Simulation summary

* CaGaGe (P6₃/mmc): r²SCAN fraction of incident solar radiation absorbed by a flat surface 50 %, quasi-static Q_LSPR (−ε1/ε2) at 800 nm 0.00, reflectance (800 nm) 54 %, visible light transmission (VLT) at 10 nm film thickness 22 %, polarised reflectance contrast ΔR at 800 nm 17 points
* ordered Mg₀.₅Zn₀.₅ (P6₃/mmc): r²SCAN fraction of incident solar radiation absorbed by a flat surface 16 %, quasi-static Q_LSPR (−ε1/ε2) at 300 nm 3.73, reflectance (300 nm) 85 %, visible light transmission (VLT) at 10 nm film thickness 14 %, polarised reflectance contrast ΔR at 300 nm 0 points
* SrAs (P6₃/mmc): r2SCAN+rVV10 fraction of incident solar radiation absorbed by a flat surface 58 %, quasi-static Q_LSPR (−ε1/ε2) at 633 nm 0.00, reflectance (633 nm) 36 %, visible light transmission (VLT) at 10 nm film thickness 77 %, polarised reflectance contrast ΔR at 633 nm 42 points, intermediate-to-maximum principal plasma frequency ratio 0.09
* PdAsSe (P2₁3): r²SCAN fraction of incident solar radiation absorbed by a flat surface 48 %, visible light transmission (VLT) at 200 nm film thickness 0.0 %, reflectance (633 nm) 46 %, quasi-static Q_LSPR (−ε1/ε2) at 633 nm 0.00, polarised reflectance contrast ΔR at 633 nm 0 points
* Mg₃Pt₃SnGe₂ (I-4m2): r²SCAN fraction of incident solar radiation absorbed by a flat surface 24 %, quasi-static Q_LSPR (−ε1/ε2) at 633 nm 2.65, reflectance (633 nm) 84 %, visible light transmission (VLT) at 10 nm film thickness 58 %
* Li₂CaSi₃ (P2/c): r²SCAN fraction of incident solar radiation absorbed by a flat surface 53 %, quasi-static Q_LSPR (−ε1/ε2) at 250 nm 0.55, reflectance (250 nm) 55 %, visible light transmission (VLT) at 10 nm film thickness 25 %
* BiNbS2 (P-6m2): r2SCAN+rVV10 fraction of incident solar radiation absorbed by a flat surface 47 %, quasi-static Q_LSPR (−ε1/ε2) at 633 nm 0.02, reflectance (633 nm) 46 %
* Sc2Zr2N2S3 (R-3m): r²SCAN fraction of incident solar radiation absorbed by a flat surface 60 %, quasi-static Q_LSPR (−ε1/ε2) at 633 nm 0.00, reflectance (633 nm) 31 %
* Sr₂Pd₂Cd (Immm): r²SCAN fraction of incident solar radiation absorbed by a flat surface 42 %, quasi-static Q_LSPR (−ε1/ε2) at 633 nm 0.25, reflectance (633 nm) 47 %, visible light transmission (VLT) at 10 nm film thickness 42 %, polarised reflectance contrast ΔR at 633 nm 22 points, average interband ε2 from 800 to 2500 nm 23.3
* Li5Pt3Sb3 (R3m): r²SCAN fraction of incident solar radiation absorbed by a flat surface 34 %, quasi-static Q_LSPR (−ε1/ε2) at 633 nm 0.95, reflectance (633 nm) 64 %, visible light transmission (VLT) at 10 nm film thickness 49 %, polarised reflectance contrast ΔR at 633 nm 20 points, intermediate-to-maximum principal plasma frequency ratio 1
* Hg₂CdSe (P4/mmm): r2SCAN+rVV10 fraction of incident solar radiation absorbed by a flat surface 46 %, quasi-static Q_LSPR (−ε1/ε2) at 633 nm 0.50, reflectance (633 nm) 57 %
* ScVPt6 (Fm-3m): r²SCAN fraction of incident solar radiation absorbed by a flat surface 39 %, quasi-static Q_LSPR (−ε1/ε2) at 633 nm 0.00, reflectance (633 nm) 57 %, visible light transmission (VLT) at 10 nm film thickness 13 %
* BaMg₂Tl₂ (I4/mmm): r²SCAN fraction of incident solar radiation absorbed by a flat surface 42 %, quasi-static Q_LSPR (−ε1/ε2) at 300 nm 0.68, reflectance (300 nm) 55 %, visible light transmission (VLT) at 10 nm film thickness 31 %, polarised reflectance contrast ΔR at 300 nm 3 points
* CaMg2Pd (Cmcm): r²SCAN fraction of incident solar radiation absorbed by a flat surface 24 %, quasi-static Q_LSPR (−ε1/ε2) at 532 nm 1.41, reflectance (532 nm) 71 %, visible light transmission (VLT) at 10 nm film thickness 47 %, polarised reflectance contrast ΔR at 532 nm 10 points
* MgZn7 (P-6m2): r²SCAN fraction of incident solar radiation absorbed by a flat surface 16 %, quasi-static Q_LSPR (−ε1/ε2) at 532 nm 1.84, reflectance (532 nm) 86 %, visible light transmission (VLT) at 10 nm film thickness 9 %, polarised reflectance contrast ΔR at 532 nm 2 points
* BaGe₂ (barium digermanide) (P-3m1): r²SCAN fraction of incident solar radiation absorbed by a flat surface 55 %, quasi-static Q_LSPR (−ε1/ε2) at 555 nm 0.00, reflectance (555 nm) 45 %, visible light transmission (VLT) at 10 nm film thickness 26 %, polarised reflectance contrast ΔR at 555 nm 5 points, intermediate-to-maximum principal plasma frequency ratio 1
* Au₂Zn (I4/mmm): r²SCAN fraction of incident solar radiation absorbed by a flat surface 19 %, quasi-static Q_LSPR (−ε1/ε2) at 633 nm 3.02, reflectance (633 nm) 87 %, visible light transmission (VLT) at 10 nm film thickness 43 %
* Ti₂NbB₄Cl₂ (P-3m1): r2SCAN+rVV10 fraction of incident solar radiation absorbed by a flat surface 50 %, quasi-static Q_LSPR (−ε1/ε2) at 633 nm 0.00, reflectance (633 nm) 39 %, polarised reflectance contrast ΔR at 633 nm 13 points
* Li₈Hg (P-31m): r²SCAN fraction of incident solar radiation absorbed by a flat surface 14 %, quasi-static Q_LSPR (−ε1/ε2) at 555 nm 5.36, reflectance (555 nm) 90 %, visible light transmission (VLT) at 10 nm film thickness 65 %, polarised reflectance contrast ΔR at 555 nm 3 points, intermediate-to-maximum principal plasma frequency ratio 1
* Na₂MgHgSn₂ (P4/mmm): r2SCAN+rVV10 fraction of incident solar radiation absorbed by a flat surface 24 %, quasi-static Q_LSPR (−ε1/ε2) at 633 nm 1.20, reflectance (633 nm) 76 %, visible light transmission (VLT) at 10 nm film thickness 32 %, polarised reflectance contrast ΔR at 633 nm 25 points
* TiTa₂S₆ (P-31m): r²SCAN fraction of incident solar radiation absorbed by a flat surface 61 %, quasi-static Q_LSPR (−ε1/ε2) at 633 nm 0.00, reflectance (633 nm) 40 %, visible light transmission (VLT) at 10 nm film thickness 52 %, polarised reflectance contrast ΔR at 633 nm 23 points, average interband ε2 from 800 to 2500 nm 3.7
* MgNbPt (F-43m): r²SCAN fraction of incident solar radiation absorbed by a flat surface 46 %, quasi-static Q_LSPR (−ε1/ε2) at 633 nm 0.00, reflectance (633 nm) 63 %, visible light transmission (VLT) at 10 nm film thickness 13 %
* MgGa₂ (I4₁/amd): r²SCAN fraction of incident solar radiation absorbed by a flat surface 12 %, quasi-static Q_LSPR (−ε1/ε2) at 633 nm 2.05, reflectance (633 nm) 88 %, visible light transmission (VLT) at 10 nm film thickness 12 %
* ThTe₃ (thorium tritelluride) (Cmcm): r2SCAN+rVV10 fraction of incident solar radiation absorbed by a flat surface 51 %, quasi-static Q_LSPR (−ε1/ε2) at 1550 nm 2.44, reflectance (1550 nm) 70 %, polarised reflectance contrast ΔR at 1550 nm 62 points